Computed values

With SevenNet-0 (machine-learned potential), we obtain for Pb4AuPd3K4 (C222, no. 21) (remark: without LO-TO splitting) a highest phonon wavenumber at q = 0 (without LO–TO splitting) of 139 1/cm.